First-principles data

Q: What does PBE0-D3(BJ)/SMD//B3LYP-D4 give for Si–O bond cleavage by H3PO4 in the low-k organosilicate cluster model Si(CH3)3-OH in aqueous solution (3 additional explicit water molecules, 1 M etchant, direct pathway without adduct formation) (remark: this method missed its lab check; a structure keeps a stray imaginary mode)?
A: The Gibbs energy of the transition state relative to the separated reactants (Si-O forms and Si-O breaks, 25 °C) is 92.9 kJ/mol.

Q: What does LC-ωPBE-D3(BJ)/SMD//B3LYP-D4 give for the aqueous cleavage of the Si-Cl bond of Si(SiH3)3-Cl (a cluster model of silicon after a halogen's etch) by water (helped by F⁻) (3 further explicit waters, etchant at 1 mol/L, direct path with no adduct) (remark: this method missed its lab check; no saddle was found, so a constrained structure stands in for it)?
A: The transition-state free energy relative to infinitely separated reactants at 25 °C (Si–O bond forms as Si–Cl bond breaks, with H transfer) is 40.7 kJ/mol.

Q: What does r2SCAN-D4/SMD//B3LYP-D4 give for Si–O bond rupture on acid hydrolysis of Si(CH3)3-OSi(CH3)3 with H3O⁺ in aqueous medium (3 additional explicit water molecules, 1 M etchant, direct pathway without adduct formation) (remark: this method missed its lab check; a structure keeps a stray imaginary mode; probably too high, as the hydronium must stay beside the bond)?
A: The Gibbs energy of the transition state relative to the separated reactants (Si-O forms and Si-O breaks, 25 °C) is 94.6 kJ/mol.

Task: estimate the r2SCAN-D4/SMD//B3LYP-D4 result for the aqueous cleavage of the Mo-O bond of MoO2(OH)-OMoO2OH (a cluster model of MoO3) by acid hydrolysis with H3O⁺ (3 further explicit waters, etchant at 1 mol/L, hydrolysis) (remark: this method missed its lab check; in ωB97M-V/SMD it lies below a neighboring minimum, so is no barrier from that side; probably too high, as the hydronium must stay beside the bond; includes the metal's uptake of water; the metal may hold too few waters; forms with a further bridge, which can be much lower, were left out).
Answer: Gibbs free energy of activation for Mo–O bond cleavage at 25 °C relative to the separated reactants 47.7 kJ/mol